DFT results

[r2SCAN] tetragonal TiBaO3 (space group P4mm): theoretical density = 5.97 g cm⁻³, formation energy with respect to competing phases = -39 meV atom⁻¹, cohesion energy = 6.46 eV per atom [expt.: density 6.017 g/cm³]